DFT results

According to DFT-r2SCAN, LiGeTaO₅ in Cc has a mass density of 5.54 g/cm3, a decomposition energy (negative if stable) of 15 meV/atom and a cohesive energy of the solid of 5.96 eV/atom.

At the DFT-r2SCAN level, AgRuF₇ in Cm shows a mass density of 3.41 g/cm3, a decomposition energy (negative if stable) of 48 meV/atom and a cohesive energy of the solid of 3.41 eV/atom.

At the HSEsol level, lithium aluminum selenide in I4̄2d shows an atomic volume of 22.8 Å^3/atom.

According to DFT-PBE, Zr₇B₁₀S₂ in P6̄m2 has a mass density of 6.03 g/cm3, a decomposition energy (negative if stable) of 21 meV/atom, a cohesive energy of the solid of 7.03 eV/atom and a density of states at the Fermi level of 0.12 per eV per atom.

According to DFT-r2SCAN, BaPdF₄ in I4/mcm has an elastic shear modulus of 14 GPa and a modulus of elasticity in tension of 38 GPa.

At the r2SCAN+U level, CsCuFeF₆ in C2/c shows an atomic volume of 15.6 Å^3/atom.

At the DFT-r2SCAN level, GdHg₆In in P6₃/mmc shows a magnetic moment per atom of 1.02 μ_B/atom.

At the r2SCAN+rVV10 level, SrMn₂P₂ in I4/mmm shows an elastic shear modulus of 32 GPa and a modulus of elasticity in tension of 81 GPa.

At the DFT-r2SCAN level, Ba₂HfReO₆ in P4/mmm shows a maximum local magnetic moment of 1.21 Bohr magnetons, a saturation magnetic polarisation Js of 0.00 T and an energy advantage of parallel spin alignment over the best alternative arrangement of -421 meV per magnetic atom.

According to r2SCAN+rVV10, Mg2(OH)3Cl in Pmn21 has a mass density of 2.55 g/cm3, a decomposition energy (negative if stable) of 33 meV/atom and a cohesive energy of the solid of 4.25 eV/atom.

According to DFT-r2SCAN, TaTeI in R3m has a theoretical smallest direct bandgap minus fundamental bandgap of an isolated layer of 0.22 eV, a monolayer ionization potential of 4.18 eV, a ΔE_vac across an isolated layer of 1.47 eV, a theoretical bandgap difference ΔEg (isolated layer minus bulk crystal) of 0.24 eV and an areal magnetization of an isolated monolayer of 0 μB per nm².

According to DFT-r2SCAN, Ti₄WSi₃ in P3̄1m has a formation enthalpy of -0.74 eV/atom.